Computed values

[r²SCAN] SrYO2Br in No. 107: calculated band gap = 2.93 eV
[HSE12s] MnAlB in No. 12: calculated band gap = 0.81 eV